## glassy ZnO-Al₂O₃-GeO₂-In₂O₃ (molar ratio 62.3:15:18:4.8)
r²SCAN with HSE06's shift results
remark: a learned potential made the glass
n at 633 nm: 1.856